Calculated properties

At the r2SCAN+D4 level, ZrSeS (P3m1) shows a density of 4.55 g/cm³ and an energy above competing phases of 0 meV/atom.

At the r2SCAN+rVV10 level, AgZn2GaTe4 (I-4) shows a density of 5.84 g/cm³, an energy above competing phases of 14 meV/atom and a cohesive energy of 2.85 eV/atom.

Experiment gives Cs2Se (phase not stated) a density of 4.39 g/cm³ (pycnometric) and a cohesive energy of 2.85 eV per atom (heats of formation). At the r2SCAN+rVV10 level, anticotunnite Cs2Se shows a density of 4.47 g/cm³, an energy above competing phases of -177 meV/atom and a cohesive energy of 2.74 eV/atom.

According to r2SCAN, CaZn2Al2 (I4/mmm) has a density of 3.93 g/cm³, an energy above competing phases of -37 meV/atom, a cohesive energy of 2.78 eV/atom and a states at Fermi level of 0.34 per eV per atom.

In the lab, RhAs2 (P21/c) shows a density of 8.09 g/cm³ (CoSb2 type, pycnometry). According to r2SCAN+rVV10, RhAs2 (P2_1/c) has a density of 8.09 g/cm³, an energy above competing phases of -70 meV/atom and a cohesive energy of 4.56 eV/atom.

According to r2SCAN, TiTa2Re (Fm-3m) has a density of 14.87 g/cm³, a cohesive energy of 7.29 eV/atom and a states at Fermi level of 0.66 per eV per atom.

Experiment gives BPS4 (I222) a density of 1.98 g/cm³ (α, orthorhombic, experimental, not X-ray). At the optB86b-vdW level, BPS4 (I222) shows a density of 2.19 g/cm³ and an energy above competing phases of -14 meV/atom.

At the PBE level, Zr3Al2C4 (R-3m) shows a density of 5.55 g/cm³, an energy above competing phases of 58 meV/atom, a cohesive energy of 6.90 eV/atom and a states at Fermi level of 0.18 per eV per atom.

In experiments on BaZnSb2 (I4/mmm), the density is 6.12 g/cm³ (SrZnBi2 type, single crystal, X-ray density, X-ray diffraction). According to r2SCAN+rVV10, BaZnSb2 (I4/mmm) has a density of 6.23 g/cm³, an energy above competing phases of 7 meV/atom, a cohesive energy of 3.12 eV/atom and a states at Fermi level of 0.13 per eV per atom.

According to r2SCAN+rVV10, P4O7S (Pmc21) has a density of 2.66 g/cm³, an energy above competing phases of 78 meV/atom and a cohesive energy of 4.82 eV/atom.

According to optB86b-vdW, AlOI (Pca2_1) has a density of 4.13 g/cm³ and an energy above competing phases of 75 meV/atom.

At the r2SCAN+rVV10 level, Li4SrSb2 (R-3m) shows a density of 3.70 g/cm³, an energy above competing phases of -5 meV/atom and a cohesive energy of 2.91 eV/atom.

At the r2SCAN+rVV10 level, Hf4CuP (P4/mcc) shows a density of 12.52 g/cm³, an energy above competing phases of 53 meV/atom, a cohesive energy of 6.33 eV/atom and a states at Fermi level of 0.77 per eV per atom.

According to r2SCAN, NaLuF4 (P2_1/c) has a density of 5.03 g/cm³, an energy above competing phases of 94 meV/atom and a cohesive energy of 5.35 eV/atom.

According to r2SCAN+rVV10, MgMoSi2 (P4/mmm) has a density of 4.74 g/cm³, a cohesive energy of 4.62 eV/atom and a states at Fermi level of 0.253 per eV per atom.

At the r2SCAN level, Sr2Pt (R-3m) shows a density of 5.29 g/cm³, an energy above competing phases of 40 meV/atom, a cohesive energy of 3.76 eV/atom and a states at Fermi level of 0.33 per eV per atom.